Computed values

At the r2SCAN+rVV10 level, VO$_{2}$(OH) (C2) shows an enthalpy of formation of -1.99 eV atom⁻¹.
According to DFT-r2SCAN, KNi$_{3}$Bi$_{4}$As (potassium nickel bismuth arsenide) (P6/mmm) has an enthalpy of formation of -0.05 eV atom⁻¹.
At the DFT-r2SCAN level, Cs2UO2Cl4 (C2/m) shows an enthalpy of formation of -2.55 eV atom⁻¹.
In the lab, CuI (F-43m) shows a formation enthalpy of -67.8 kJ/mol (298.15 K). According to rev-vdW-DF2, rhombohedral CuI (R$\bar{3}$m) has an enthalpy of formation of -0.14 eV atom⁻¹.
At the r2SCAN+D4 level, Hg$_{2}$RhSeF$_{5}$ (Cm) shows an enthalpy of formation of -1.40 eV atom⁻¹.
At the DFT-r2SCAN level, NaSr$_{2}$SbO (P4/mmm) shows an enthalpy of formation of -1.79 eV atom⁻¹.
At the DFT-PBE level, RbHf$_{2}$AsS$_{3}$ (Pm) shows an enthalpy of formation of -1.36 eV atom⁻¹.
According to r2SCAN+rVV10, AlSbI$_{5}$ (C2) has an enthalpy of formation of -0.53 eV atom⁻¹.
According to r2SCAN+rVV10, Ti$_{3}$NiN (titanium nickel nitride) (I4/mcm) has an enthalpy of formation of -1.03 eV atom⁻¹.
According to DFT-r2SCAN, Mn3BN (Cmcm) has an enthalpy of formation of -0.40 eV atom⁻¹.
According to r2SCAN+rVV10, Ra$_{2}$ZrTe$_{4}$ (radium zirconium telluride) (I4/mmm) has an enthalpy of formation of -1.54 eV atom⁻¹.
At the r2SCAN+rVV10 level, KBeBr$_{2}$Cl (C2/m) shows an enthalpy of formation of -1.66 eV atom⁻¹.
At the r2SCAN+rVV10 level, NaTlB$_{2}$S$_{6}$ (P1) shows an enthalpy of formation of -0.58 eV atom⁻¹.
At the r2SCAN+rVV10 level, NaAsSeS (Cc) shows an enthalpy of formation of -0.69 eV atom⁻¹.
At the DFT-r2SCAN level, MgZnP (magnesium zinc phosphide) (P$\bar{3}$m1) shows an enthalpy of formation of -0.35 eV atom⁻¹.
At the DFT-r2SCAN level, PdAgZn$_{2}$ intermetallic (Fm$\bar{3}$m) shows an enthalpy of formation of -0.30 eV atom⁻¹.